Compound, Symmetry, Theory, Remark, top zone-centre optical mode [cm⁻¹]
Cu2 Pt1 Zn3 Zr3, P-62m, PET-OMat-S (machine-learned potential), doubtful: it relaxed to a cell whose proportions differ from the given one's by over 8%; without LO-TO splitting, 219